Formula & Space group & Case & Functional & Remark & Result \\
\hline
(100)-oriented InGa$_3$Al$_2$N$_6$ surface & #5 & 14.4 Å thick & optPBE-vdW & - & valence band maximum below the vacuum level 5.89 eV \\
Sn$_2$OFBr & #67 & - & PBEsol & - & m$_e$* 0.30 m0 \\
Zr3Ir2RhAl3 & P-62m & (10-10) surface, 12.2 Å film & r²SCAN & - & computed band gap E$_g$ 0.00 eV \\
Mg$_3$Ag$_3$Zn$_2$ & #71 & - & PBEsol & - & average volume per atom 16.8 Å3/atom \\
Ca$_4$Ir$_2$PdPtN$_4$ & #69 & - & LDA & doubtful: it includes the strain energy of another functional's geometry & enthalpy of mixing ΔH$_{mix}$ from the Pmmm end members Ca$_2$IrPtN$_2$ and Ca$_2$IrPdN$_2$ -1.056 meV per atom \\
BaRhO$_6$I & #149 & - & PBEsol & - & elastic modulus C$_{13}$ 56.99 GPa; elastic modulus C$_{33}$ 118.7 GPa; elastic modulus C$_{44}$ 36.03 GPa; isotropic Poisson ratio (VRH) 0.326; polycrystalline longitudinal sound velocity 5.175 km s⁻¹; aggregate shear-wave velocity V$_S$ 2.628 km s⁻¹ \\
Mo3CoNi2Si3 & Imm2 & - & r²SCAN+rVV10 & - & computed band gap E$_g$ 0.00 eV \\
(010)-oriented Mg$_5$VRh$_6$ surface & #65 & 6.5 Å thick & rev-vdW-DF2 & - & workfunction 4.33 eV \\
(110)-oriented CaMg$_2$Y$_3$ surface & #123 & 10.6 Å thick & r²SCAN+SOC & - & N(E) within ~0.2 eV of E$_F$ 1.295 states/eV per atom \\
InGaPAs & P2 & neutral P vacancy (site 1 of 2), 24-atom cell & LDA & doubtful: the moment doesn't fit the electron count, so bands are partly filled on this k-mesh & computed electronic gap between occupied and empty levels 0.000 eV \\
(100)-oriented SrAg$_3$Ga surface & #107 & 4.7 Å thick & HSE06 & - & N(E) within ~0.2 eV of E$_F$ 0.457 states/eV per atom \\
TiAl2 & I41/amd & Pd substituting for Al (next to 8 Al and 4 Ti), 1 in 16 & r²SCAN+rVV10 & - & N(E) within ~0.4 eV of E$_F$ 0.440 states/eV per atom \\
(010)-oriented La$_3$Pt$_4$Ge$_2$ surface & #12 & 4.3 Å thick & PBEsol & - & γ$_{surf}$ 1.16 J m-2 \\
La6As2P3S & C2/m & neutral As vacancy, 36-atom cell & r²SCAN+D4 & - & N(E) within ~0.4 eV of E$_F$ 0.343 states/eV per atom \\
Al$_3$PAs$_2$ & #6 & neutral As vacancy (V$_\text{As}$) (site 3 of 4), 48-atom supercell, referenced to the pure elements & r²SCAN & - & ΔE$_f$ 4.54 eV \\
(10-10)-oriented Hf$_2$VN$_3$ surface & #164 & 10.8 Å thick & HSE12+SOC & doubtful & computed lowest direct bandgap 0.533 eV \\
Sr$_3$BiO$_6$ & #148 & - & PBEsol & - & formation energy -2.05 eV atom⁻¹ \\
LaRhP & #109 & substitutional Sb on the P site (Sb$_\text{P}$), 1/10 substitution & PBEsol & - & N(E) within ~0.4 eV of E$_F$ 0.581 states/eV per atom \\
MgPt2Ni & I4/mmm & (100) surface, 7.8 Å film & HSE06 & - & workfunction 4.24 eV \\
alpha-trizinc divanadate & - & substitutional Ca on the vanadium site (Ca$_\text{V}$), 1/4 substitution & LDA & doubtful: it includes the strain energy of another functional's geometry & substitutional energy 6.13 eV \\
BaPd$_2$Au$_4$ & #139 & neutral Au-on-Ba antisite defect (Au$_\text{Ba}$), 28-atom supercell, referenced to the pure elements & PBEsol & doubtful: two programs disagree under PBEsol & ΔE$_f$ 3.37 eV \\
VCrGe$_2$O$_8$ & #44 & - & optB88-vdW+U & doubtful: it includes the strain energy of another functional's geometry & enthalpy of mixing ΔH$_{mix}$ from the I41md end members CrGeO$_4$ and VGeO$_4$ 18.17 meV per atom \\
NaFe$_2$BiO$_6$ & #146 & neutral Bi vacancy (V$_\text{Bi}$), 40-atom supercell, referenced to the pure elements & SOGGA & doubtful: it includes the strain energy of another functional's geometry & ΔE$_f$ 4.41 eV \\
Sc$_2$Ag$_2$Cr$_3$WO$_{16}$ & #115 & - & r²SCAN & - & m$_e$* 1.77 m0 \\